Simulation summary

Task: estimate the DFT-PBEsol result for the (0 1 0) surface plane of FeB-type NiY [#62] (8.2 Å slab).
Answer: DOS near E_F (about ±0.2 eV) 0.755 states/eV per atom

Q: What does DFT-PBE give for the (10-10) surface plane of cobalt(II) telluride (CoTe) [#194] (10.0 Å slab)?
A: The DOS near E_F (about ±0.2 eV) is 0.902 states/eV per atom.

Q: What does DFT-PBE give for the (1 0 0) surface plane of NbTaCN [#44] (7.5 Å slab)?
A: The DOS near E_F (about ±0.2 eV) is 0.677 states/eV per atom.

Task: estimate the DFT (LDA) result for the (0 1 0) surface plane of MoNb [#65] (4.5 Å slab).
Answer: DOS near E_F (about ±0.2 eV) 1.279 states/eV per atom